{"compound": "Al2CoHf", "space_group": "P4/mmm, no. 123", "system": "Ta_Hf, sublattice concentration 1/8", "method": "optB86b-vdW", "density of electronic states g(E) within roughly 0.4 eV on either side of the Fermi level [states/eV per atom]": 0.631, "DOS spin polarization near EF [%]": -2.68, "maximum local spin moment [μB]": 0.398}
{"compound": "RbSe3", "space_group": "P-1, no. 2", "method": "PBEsol", "remark": "doubtful: it relaxed to a cell whose proportions differ from the given one's by over 8%", "direction-averaged hole mass mh (harmonic mean) [m₀]": 1.419}